First-principles data

- NMe3 adsorbed on Ru(0001), with a quarter layer of O in hcp hollows (2×2), coverage 0.99 per nm², intact: rev-vdW-DF2 (remark: not checked against measurements) adsorption energy (negative if bound) -1.29 eV
- Si(nPr)Cl3 adsorbed on amorphous SiO2 with 2.1 OSiMe3 and 2.1 OH per nm², coverage 0.69 per nm², intact: RPBE-D3//r²SCAN+rVV10 (remark: not checked against measurements; distant slab atoms move, so it may depend on the cell's size; one small patch, and a learned potential made the glass; the surface is metastable, as it has a lower form) adsorption energy (negative if bound) -0.63 eV
- oxygen atom adsorbed on the clean (100) facet of TiC, coverage 0.82 per nm²: rev-vdW-DF2 (remark: the same calculation in r2SCAN+rVV10 missed its lab check) adsorption energy (negative if bound) -5.60 eV, adsorption energy (against half a free O2 molecule) -2.52 eV
- MoO2(acac)2 adsorbed on Mo(110) precovered with 4.6 H per nm², 1.75 nm² cell, acac: acetylacetonate: RPBE//rev-vdW-DF2 (remark: the same calculation in rev-vdW-DF2 missed its lab check on clean surfaces; an adsorbed state may be short-lived) adsorption energy (negative if bound) -2.48 eV, change in adsorption energy from the clean surface (positive if weaker) 0.26 eV
- O adsorption on bare β-Si₃N₄(10-10), coverage 0.76 per nm²: HSE06-D3//r²SCAN+rVV10 (remark: not checked against measurements; a bond of the surface opens) adsorption energy (negative if bound) -5.97 eV, adsorption energy (against half a free O2 molecule) -3.25 eV
- NMe3 adsorbed on amorphous Al2O3 with 7.2 OH per nm², coverage 0.90 per nm², intact: HSE06-D3//r²SCAN+rVV10 (remark: not checked against measurements; one small patch, and a learned potential made the glass; the surface is metastable, as it has a lower form) adsorption energy (negative if bound) -1.35 eV
- H₂ adsorbate on Al-terminated γ-TiAl (110): r²SCAN+rVV10//rev-vdW-DF2 (remark: the same calculation in rev-vdW-DF2 missed its lab check; the slab's lower magnetic state isn't used) adsorption energy (negative if bound) -0.04 eV
- C₂H₄ on an amorphous InGaZnO₄ film surface with [OH] = 6.9 nm⁻², coverage 0.86 per nm², intact: ωB97M-V//r²SCAN+rVV10 (remark: not checked against measurements; one small patch, and a learned potential made the glass; the surface is metastable, as it has a lower form; a bond of the surface opens) adsorption energy (negative if bound) -0.80 eV
- SiCl₄/Ge(111)-(2×2) adatom/rest-atom reconstruction (bare), coverage 0.60 per nm², intact: HSE06-D3//r²SCAN+rVV10 (remark: the same calculation in r2SCAN+rVV10 missed its lab check; at best metastable, as a reacted form is lower in r2SCAN+rVV10) adsorption energy (negative if bound) -0.67 eV
- PtF₅ adsorbed on Si-terminated PtSi(011) (axes b < a < c): rev-vdW-DF2 (remark: this method missed its lab check; some starts fell apart, so it may be short-lived) adsorption energy (negative if bound) -6.39 eV, formation energy (against Pt(s), HF(g) and H2(g)) 1.47 eV
- CH3NCH2 adsorbed on Mo/N-terminated β-Mo2N(001): rev-vdW-DF2 (remark: this method missed its lab check) adsorption energy (negative if bound) -2.50 eV, formation energy (against CH4(g), NH3(g) and H2(g)) 0.61 eV
- trisilylamine adsorbed on bare cubic TaN(100), distorted, coverage 0.65 per nm², intact: r²SCAN+rVV10 (remark: this method missed its lab check; the thin slab distorts; the surface is metastable, as it has a lower form; at best metastable, as a reacted form is lower in r2SCAN+rVV10; a bond of the surface opens) adsorption energy (negative if bound) -2.79 eV
- HI adsorbed on Ir(111)-(2×2)-O with 0.25 ML O in fcc hollows, coverage 0.98 per nm², intact: RPBE (remark: not checked against measurements; at best metastable, as a reacted form is lower in r2SCAN+rVV10) adsorption energy (negative if bound) -0.20 eV
- InCp adsorbed on bare β-Ga2O3(010), coverage 0.73 per nm², intact: HSE06-D3//r²SCAN+rVV10 (remark: not checked against measurements; partly dissociated, with a bond stretched by over 18%; the surface is metastable, as it has a lower form) adsorption energy (negative if bound) -2.40 eV
- CH₄ on 1 ML CH₃-capped Si(111) (one CH₃ atop each top Si), coverage 0.87 per nm², intact: ωB97M-V//r²SCAN+rVV10 (remark: not checked against measurements) adsorption energy (negative if bound) -0.11 eV
- N2O adsorbed on hydroxylated monoclinic ZrO2(-111), with 4.5 bridging OH per nm², coverage 0.75 per nm², intact: RPBE-D3//r²SCAN+rVV10 (remark: not checked against measurements) adsorption energy (negative if bound) -0.27 eV
- SiMe3F adsorbed on a free monolayer of MoS2, coverage 0.72 per nm², intact: HSE06-D3//r²SCAN+rVV10 (remark: not checked against measurements) adsorption energy (negative if bound) -0.49 eV
- H₂O₂/Si₀.₅Ge₀.₅(100) with OH bonded to the dimer Si and H bonded to the dimer Ge, alternating from side to side along the row, coverage 0.82 per nm², intact: r²SCAN+rVV10 (remark: not checked against measurements; one random arrangement of the alloy; at best metastable, as a reacted form is lower in r2SCAN+rVV10) adsorption energy (negative if bound) -0.70 eV
- Hf(NMe2)4 adsorbed on bare GaN(10-10), coverage 0.55 per nm², intact: RPBE-D3//r²SCAN+rVV10 (remark: not checked against measurements) adsorption energy (negative if bound) -4.16 eV
- HfI₄ on clean α-MoO₃(010), coverage 0.77 per nm², intact: RPBE-D3//r²SCAN+rVV10 (remark: not checked against measurements; the gap nearly closes, so it's sensitive to the cell and method; at best metastable, as a reacted form is lower in r2SCAN+rVV10) adsorption energy (negative if bound) -0.42 eV
- Al(dmap)(CH3)2 adsorbed on Ni(111), dmap: 1-dimethylamino-2-propoxide: rev-vdW-DF2 (remark: this method missed its lab check) adsorption energy (negative if bound) -1.21 eV, formation energy (against Al(s), CH4(g), H2O(g), NH3(g) and H2(g)) 3.01 eV
- acetylacetone (enol) adsorbed on a free monolayer of WS2, coverage 0.72 per nm², intact: rev-vdW-DF2//r²SCAN+rVV10 (remark: not checked against measurements) adsorption energy (negative if bound) -0.50 eV
- acetylacetone (enol) adsorbed on bare CoSi2(111), ending in a Si-Co-Si trilayer, coverage 0.91 per nm², intact: vdW-DF2 (remark: not checked against measurements) adsorption energy (negative if bound) 0.04 eV
- EtOH adsorbed on bare Co(0001), coverage 1.19 per nm², intact: r²SCAN+rVV10 (remark: this method missed its lab check) adsorption energy (negative if bound) -0.78 eV
- CO adsorbed on bare anatase TiO2(101), coverage 0.86 per nm², intact: RPA@PBEsol//r²SCAN+rVV10 adsorption energy (negative if bound) -0.36 eV
- TiF₄(ads) on TiN(100) with N/Ti termination: RPBE//rev-vdW-DF2 (remark: the same calculation in rev-vdW-DF2 missed its lab check) adsorption energy (negative if bound) -1.63 eV, formation energy (against Ti(s), HF(g) and H2(g)) -7.32 eV
- HNMe2 adsorbed on fluorinated monoclinic HfO2(-111), with 18.3 F per nm², coverage 0.76 per nm², intact: RPA@PBEsol//r²SCAN+rVV10 (remark: not checked against measurements; the surface is metastable, as it has a lower form; a bond of the surface opens) adsorption energy (negative if bound) -1.37 eV
- atomic Zn on Rh(111): r²SCAN+rVV10//rev-vdW-DF2 (remark: the same calculation in rev-vdW-DF2 missed its lab check; the slab's lower magnetic state isn't used) adsorption energy (negative if bound) -2.13 eV, formation energy (against Zn(s)) -0.45 eV
- AlH(CH₃)F(ads) on RhAl(110) with Al/Rh termination: optB88-vdW//rev-vdW-DF2 (remark: the same calculation in rev-vdW-DF2 missed its lab check) adsorption energy (negative if bound) -2.66 eV, formation energy (against Al(s), CH4(g), HF(g) and H2(g)) -3.17 eV
- tBuCOOH adsorbed on 4H-SiC(0001), with one OH on each top Si atom, coverage 1.02 per nm², intact: ωB97M-V//r²SCAN+rVV10 (remark: not checked against measurements; an idealized termination) adsorption energy (negative if bound) -0.74 eV
- SiF4 adsorbed on bare AlN(10-10), coverage 1.08 per nm², intact: r²SCAN+rVV10 (remark: not checked against measurements; at best metastable, as a reacted form is lower in r2SCAN+rVV10) adsorption energy (negative if bound) -0.76 eV
- SiH3N(CH3)2 adsorbed on Si-terminated IrSi(011) (axes b < a < c) precovered with 3.8 PF3 per nm², 1.57 nm² cell: optB88-vdW//rev-vdW-DF2 (remark: the same calculation in rev-vdW-DF2 missed its lab check on clean surfaces) adsorption energy (negative if bound) -0.87 eV